Sn2CuAgS4 in #42
functional: r2SCAN meta-GGA
N_4d(EF) of Ag in states/(eV·Ag atom): 0.012
N_3d(EF) of Cu in states/(eV·Cu atom): 0.091
N_5s(EF) of Sn in states/(eV·Sn atom): 0.12
N_5p(EF) of Sn in states/(eV·Sn atom): 0.094
N_3p(EF) of S in states/(eV·S atom): 0.12

Cs3AsO3S in P21/m
functional: r2SCAN+rVV10
bandgap pressure coefficient αP: 139 meV/GPa
calculated derivative of the band gap with respect to ln V: -3.71 eV
calculated derivative of the smallest direct gap with respect to ln V: -3.71 eV
bulk modulus: 26.7 GPa

Cd(OH)Br in P63mc
functional: r2SCAN+rVV10
me* (DOS): 0.27 mₑ
effective conduction band density of states (300 K): 3.6e+18 cm⁻³
energy offset of the second conduction band from the first: 2.28 eV
effective hole mass: 2.6 mₑ
hole density-of-states effective mass: 6.8 mₑ
effective density of states in the valence band at 300 K: 4.4e+20 cm⁻³

AuRh4La2Sb3 in #115
functional: r2SCAN meta-GGA
distance between the nearest rhodium and antimony atoms: 2.53 angstrom
distance between the nearest rhodium and gold atoms: 2.67 angstrom
distance between the nearest lanthanum and rhodium atoms: 3.31 angstrom

Cu2Ba2TeSeF2 in #99
functional: r2SCAN meta-GGA
zz component of the Cu electric-field-gradient tensor in its principal axis system: -0.63 ×10²¹ V/m²
(Vxx − Vyy)/Vzz at the Cu site: 0.79
magnitude of the Cu quadrupole coupling constant: 3.36 MHz
highest nuclear quadrupole resonance frequency of copper: 1.85 MHz
zz component of the Te electric-field-gradient tensor in its principal axis system: 2.56 ×10²¹ V/m²
(Vxx − Vyy)/Vzz at the Te site: 0.00

Sc5Mg2Cu2Ag in P4/mbm
functional: r2SCAN meta-GGA
ħω_p (intraband, unscreened): 3.06 eV
minimum Drude plasma frequency over polarization directions: 2.36 eV
lowest bulk plasmon energy: 12.00 eV
localized surface plasmon resonance quality factor −ε1/ε2 at 633 nm: 0.29
fraction of incident sunlight absorbed by an opaque specimen: 41 %
visible light transmission (VLT) through a 10 nm film: 34 %

C15H12Br2O in #9
functional: r2SCAN+rVV10 shifted to the HSE06 gap
long-wavelength index of refraction: 1.82
high-frequency dielectric constant ε∞: 3.30
RI at 589 nm: 1.87
zero-frequency electronic birefringence Δn(0): 0.176
Δn at 589 nm: 0.205
constringence: 19

CuAcO3 in #221
functional: r2SCAN meta-GGA
O 2p orbital occupancy per atom: 4.8
EF-referenced center of mass of the occupied O 2p partial DOS: -2.70 eV

Mn2Si(P2O7)2 in C2/c
functional: r2SCAN+U
Mn 3d orbital occupancy per atom: 5.1
centre of gravity of the occupied Mn 3d states with respect to the top of the valence band: -2.03 eV
Si 3p orbital occupancy per atom: 0.8
centre of gravity of the occupied Si 3p states with respect to the top of the valence band: -7.89 eV
P 3p orbital occupancy per atom: 1.0
centre of gravity of the occupied P 3p states with respect to the top of the valence band: -6.86 eV

Cu5Rh3 in #166
functional: r2SCAN meta-GGA
CIE 1976 lightness: 87
CIE a*: -1
b* coordinate in CIELAB colour space: 4
chroma (C*ab): 4

RuNi12Fe3 in #123
functional: r2SCAN meta-GGA
zz component of the Ru electric-field-gradient tensor in its principal axis system: 0.48 ×10²¹ V/m²
(Vxx − Vyy)/Vzz at the Ru site: 0.00
magnitude of the Ru quadrupole coupling constant: 5.33 MHz
highest nuclear quadrupole resonance frequency of ruthenium: 1.60 MHz

BeBa2O3 in #64
functional: r2SCAN meta-GGA
me*[001]: 0.66 mₑ
effective electron mass in the a direction: 0.78 mₑ
electron m* (∥ b): 1.0 mₑ

W3Si4 in I4/mmm
functional: r2SCAN meta-GGA
optical reflectivity R at 450 nm: 47 %
optical reflectivity R at 550 nm: 50 %
optical reflectivity R at 633 nm: 51 %
optical reflectivity R at 650 nm: 51 %

Al10Ni2Y in #63
functional: r2SCAN meta-GGA
interband part of Im ε(ω) at a photon energy of 3 eV: 20
interband part of Im ε(ω) at a photon energy of 5 eV: 6.5

K2NaPu3O12 in R-3m
functional: r2SCAN+U
K 3p orbital occupancy per atom: 6.0
centre of gravity of the occupied K 3p states with respect to the top of the valence band: -11.78 eV
Pu 6d orbital occupancy per atom: 1.6
centre of gravity of the occupied Pu 6d states with respect to the top of the valence band: -3.50 eV
Pu 5f orbital occupancy per atom: 4.8
centre of gravity of the occupied Pu 5f states with respect to the top of the valence band: -2.03 eV

Hg5At2 in #12
functional: r2SCAN+rVV10
ΔE(VB1–VB2): 0.23 eV

Sn12AgCa3 in #123
functional: r2SCAN meta-GGA
unscreened plasma frequency: 4.92 eV
r.m.s. Fermi speed: 8.42 ×10⁵ m/s
product of resistivity and mean free path: 18.7 ×10⁻¹⁶ Ω m²
smallest principal plasma frequency: 4.66 eV
plasma frequency along the direction where it is highest: 5.41 eV
ρλ product along the best axis: 16.9 ×10⁻¹⁶ Ω m²

Zr11Sc in #191
functional: r2SCAN meta-GGA
zz component of the Sc electric-field-gradient tensor in its principal axis system: 1.15 ×10²¹ V/m²
(Vxx − Vyy)/Vzz at the Sc site: 0.00
magnitude of the Sc quadrupole coupling constant: 6.10 MHz
highest nuclear quadrupole resonance frequency of scandium: 1.31 MHz

PdMo2Nb3 in #123
functional: r2SCAN meta-GGA
CIE 1976 lightness: 85
CIE a*: -1
b* coordinate in CIELAB colour space: 6
chroma (C*ab): 6

In5Ba2As5 in #62
functional: r2SCAN+rVV10
K0: 47 GPa

In12AgLa4 in #229
functional: r2SCAN meta-GGA
shear modulus G: 32.5 GPa
modulus of elasticity in tension: 82.3 GPa
transverse contraction ratio: 0.27
crystallographic density Dx: 7.54 g cm⁻³
bulk modulus: 58.6 GPa
AU: 0.07

In3AuPd2Sc3 in #189
functional: r2SCAN meta-GGA
optical reflectivity R at 450 nm: 45 %
optical reflectivity R at 550 nm: 58 %
optical reflectivity R at 633 nm: 63 %
optical reflectivity R at 650 nm: 63 %

AgK4Rb3Br8 in #12
functional: r2SCAN meta-GGA
r2SCAN Eg w/o SOC: 3.44 eV

V2RbCs3O7 in #12
functional: r2SCAN meta-GGA
volume: 21.1 Å^3/atom

AuAg2La6 in #164
functional: r2SCAN meta-GGA
density of electronic states at εF: 0.92 per eV per atom

InPtHfLi in #216
functional: r2SCAN shifted to the HSE06 gap
long-wavelength index of refraction: 3.90
high-frequency dielectric constant ε∞: 15.2
RI at 589 nm: 5.21
photon energy hν at the 1 per micron onset of direct absorption: 2.28 eV
calculated absorption onset energy minus bandgap: 0.88 eV
photon energy hν at the 10 per micron onset of direct absorption: 2.30 eV

Ba6NSe2I3 in C2/m
functional: r2SCAN+rVV10
unscreened plasma frequency: 2.23 eV
r.m.s. Fermi speed: 3.89 ×10⁵ m/s
product of resistivity and mean free path: 41.0 ×10⁻¹⁶ Ω m²
smallest principal plasma frequency: 1.83 eV
plasma frequency along the direction where it is highest: 2.43 eV
ρλ product along the best axis: 35.6 ×10⁻¹⁶ Ω m²

La4Co3Al16 in P4/mmm
functional: r2SCAN meta-GGA
wavelength of the reflectance dip: 690 nm
reflectivity at the dip wavelength: 54 %

TlGaGeTe3 in Cmcm
functional: r2SCAN+rVV10
mean Bader charge on thallium atoms: 0.48 e
mean Bader charge on gallium atoms: 0.64 e
mean Bader charge on germanium atoms: 0.48 e
mean Bader charge on tellurium atoms: -0.53 e

GdBrF2 in #166
functional: HSE06 hybrid DFT
calculated smallest direct band-gap energy Eg,dir: 6.09 eV

Ni9SiSb2 in #123
functional: r2SCAN meta-GGA
Ni 3d orbital occupancy per atom: 8.9
EF-referenced center of mass of the occupied Ni 3d partial DOS: -2.17 eV
Si 3p orbital occupancy per atom: 3.0
EF-referenced center of mass of the occupied Si 3p partial DOS: -5.14 eV
Sb 5s orbital occupancy per atom: 1.6
EF-referenced center of mass of the occupied Sb 5s partial DOS: -11.17 eV

Ir2RhSc4 in #166
functional: r2SCAN meta-GGA
K0: 132 GPa